r2SCAN run on SrZnAl (space group C2/m) finished: absorption cross section per particle volume (C_abs/V) for a small sphere immersed in water, 400 to 700 nm = 17 μm²/μm³, absorption cross section per particle volume (C_abs/V) for a small sphere immersed in water, 700 to 1350 nm = 5.2 μm²/μm³
r2SCAN run on Ru2SrGeN (space group Cmcm) finished: absorption cross section per particle volume (C_abs/V) for a small sphere immersed in water, 400 to 700 nm = 14 μm²/μm³, absorption cross section per particle volume (C_abs/V) for a small sphere immersed in water, 700 to 1350 nm = 6.1 μm²/μm³
r2SCAN run on Cu2YLiP2 (space group P-3m1) finished: absorption cross section per particle volume (C_abs/V) for a small sphere immersed in water, 400 to 700 nm = 12 μm²/μm³, absorption cross section per particle volume (C_abs/V) for a small sphere immersed in water, 700 to 1350 nm = 3.3 μm²/μm³
r2SCAN run on Al2RhSc6 (space group P-62m) finished: absorption cross section per particle volume (C_abs/V) for a small sphere immersed in water, 400 to 700 nm = 20 μm²/μm³, absorption cross section per particle volume (C_abs/V) for a small sphere immersed in water, 700 to 1350 nm = 6.5 μm²/μm³